First-principles data

Formula, System, Method, Remark, Absolute ⁶⁷Zn C_Q (mean of 23 sites where that metal is Zn) [MHz], "Unsigned ⁶⁷Zn QCC (C_Q), min. over 23 Zn sites [MHz]", Largest absolute ⁶⁷Zn quadrupole coupling constant C_Q among 23 sites occupied by Zn [MHz], 1σ spread in the magnitude of C_Q(⁶⁷Zn) across 23 Zn sites [MHz], Size of the quadrupole coupling C_Q of ⁶⁷Zn (mean over the 3 sites where it's bonded to 2 O) [MHz], Size of the quadrupole coupling C_Q of ⁶⁷Zn (mean over the 17 sites where it's bonded to 3 O) [MHz]
amorphous InGaZnO4, metal with a share of the trapped electrons at an O vacancy (charge 0), r2SCAN, such values missed their lab check; a learned potential made the glass; some sites may ionize in a larger cell; some sites include a lasting rearrangement of the glass, 21.4, 8.9, 50.2, 10.6, 38.1, 20.1